DFT results

Task: estimate the HSEsol result for the (11-20) surface of In4AlAs2Sb3 (space group R3m) (9.0 Å film).
Answer: E_vac − E_CBM 3.88 eV

Q: What does PBE+D3(BJ) give for a two-dimensional structure of BiAsSe2Te (space group R3m) (3 layers thick)?
A: The cleavage energy E_cl is 0.44 J/m².

Task: estimate the DFT (r2SCAN) result for the (11-20) surface of InAlN2 (space group P3m1) (6.6 Å film).
Answer: surface energy per unit area 1.52 J/m²

Q: What does DFT (PBEsol) give for Mg12Co5Ni (space group C222)?
A: The mass per unit volume is 3.583 g/cc, the average nearest-neighbor distance ⟨d_NN⟩ is 2.606 Å, the cell length a is 5.159 Å, the b is 8.743 Å, the c lattice constant is 13.26 Å and the Ni–neighbour distance averaged over the 10 closest atoms is 2.620 Å.

Task: estimate the DFT (PBEsol) result for a (100)-oriented surface of LaFeSi (space group P4/nmm) (4.0 Å thick layer) (remark: doubtful).
Answer: average nearest-neighbor distance ⟨d_NN⟩ 2.349 Å, extent of the slab's atomic coordinates along the surface normal 2.177 Å and smallest interatomic separation 2.328 Å

Task: estimate the DFT (PBEsol) result for a (100)-oriented surface of orthorhombic MoGe2 (9.5 Å thick layer).
Answer: DOS near E_F (about ±0.2 eV) 0.587 states/eV per atom

Task: estimate the DFT (PBE) result for a (110)-oriented surface of CsCl-type FeRh (12.8 Å thick layer) (remark: doubtful).
Answer: DOS near E_F (about ±0.2 eV) 0.841 states/eV per atom

Q: What does HSE06@PBE give for a (11-20)-oriented surface of ZnSiN2 (space group P3m1) (6.1 Å thick layer)?
A: The IP is 6.38 eV.

Task: estimate the LAK result for Li8Cd4SnPd3 (space group Pm-3m) (remark: doubtful: it includes the strain energy of another functional's geometry).
Answer: formation energy per atom -0.28 eV atom⁻¹

Task: estimate the DFT (r2SCAN) result for GeC5 (space group P3m1).
Answer: cell length a 2.780 Å, c lattice constant 6.891 Å, mass per unit volume 4.776 g/cc, average nearest-neighbor distance ⟨d_NN⟩ 1.594 Å and smallest interatomic separation 1.506 Å

Q: What does MACE-MPA-0 (machine-learned potential) give for a neutral O vacancy (4-fold site) in Hf3GeO8 (space group P-43m) (24-atom cell, from the pure elements)?
A: The formation energy is 4.54 eV.

Task: estimate the DFT-LDA result for neutral H in an interstitial position in Hf2Si (space group I4/mcm) (24-atom simulation cell).
Answer: maximum host-atom displacement 0.053 Å